Q: What does HISS give for interstitial H in the SiO₂/Si(110) interface region (amorphous SiO₂ layer, 5.2 Å away from interface 2, bonded to 1 oxygen when the charge is +1 and to 1 silicon when it is -1) (remark: one site in one model; one charge is only metastable; a lower state of another sort isn't counted; the same calculation in HSE06 missed its lab check)?
A: The Fermi energy relative to the Si VBM at which charge states +1 and 0 are equally stable is 1.80 eV.

Q: What does hybrid DFT (HSE06) give for a Si dangling bond back-bonded to three Si atoms near the HfO₂/Si(001) interface (0.7 Å deep in Si, interface 2, bottom Si(001)/HfO₂ interface) (remark: one site in one model; one charge is only metastable; this method failed its lab check)?
A: The Fermi energy relative to the Si VBM at which charge states +1 and 0 are equally stable is -0.11 eV, the trap level depth E_c − E_t for the +1/0 transition, relative to E_c of silicon is 1.23 eV, the +1/0 trap level above the valence band edge of amorphous HfO₂ is 2.76 eV and the depth of the (+1/0) defect level below the conduction band edge of amorphous HfO₂ is 2.80 eV.

Q: What does TASK give for a Si dangling bond back-bonded to three Si atoms near the HfSiO₄/Si(001) interface (0.7 Å beneath the top (001) surface of Si in contact with HfSiO₄, interface 1) (remark: one site in one model; the same calculation in HSE06 failed its lab check)?
A: The Fermi energy relative to the Si VBM at which charge states 0 and -1 are equally stable is 0.73 eV.

Task: estimate the TASK result for interstitial H in the Si₄O₅N₂/Si(001) interface region (Δz = 2.5 Å into Si from interface 2, 2 Si bonded in the +1 state, 1 Si in the -1 state) (remark: one site in one model; a metastable level in HSE06; its depth differs with its charge; the same calculation in HSE06 missed its lab check).
Answer: Fermi energy relative to the Si VBM at which charge states +1 and 0 are equally stable 0.55 eV and Fermi energy relative to the Si VBM at which charge states 0 and -1 are equally stable 0.33 eV

Task: estimate the hybrid DFT (HSE06) result for V_N near the Si₃N₄/Si(001) interface (layer: amorphous Si₃N₄, distance from interface 1: 3.2 Å, bonded atoms: 3 Si) (remark: one site in one model; the defect moves or rebonds away from this site; this method missed its lab check).
Answer: Fermi energy relative to the Si VBM at which charge states +1 and -1 are equally stable 0.56 eV, trap level depth E_c − E_t for the +1/-1 transition, relative to E_c of silicon 0.56 eV, +1/-1 trap level above the valence band edge of amorphous Si₃N₄ 2.00 eV and depth of the (+1/-1) defect level below the conduction band edge of amorphous Si₃N₄ 2.44 eV

Task: estimate the hybrid DFT (HSE06) result for an O vacancy near the interfaces of Hf₀.₅Zr₀.₅O₂ over SiO₂ on Si(001) (0.9 Å into the amorphous Hf0.5Zr0.5O2 from interface 3, the second interface of SiO2 with Hf0.5Zr0.5O2, at a site bonded to 1 Si + 2 Zr) (remark: one site in one model; the glass itself may hold the carrier; includes a wider rearrangement of the stack; not converged with the cell's size; a lower structure may be missing; this method missed its lab check).
Answer: Fermi energy relative to the Si VBM at which charge states +2 and 0 are equally stable 0.69 eV, trap level depth E_c − E_t for the +2/0 transition, relative to E_c of silicon 0.43 eV, +2/0 trap level above the valence band edge of amorphous Hf₀.₅Zr₀.₅O₂ 3.97 eV, depth of the (+2/0) defect level below the conduction band edge of amorphous Hf₀.₅Zr₀.₅O₂ 1.34 eV, +2/0 trap level above the valence band edge of amorphous SiO₂ 4.55 eV and depth of the (+2/0) defect level below the conduction band edge of amorphous SiO₂ 2.92 eV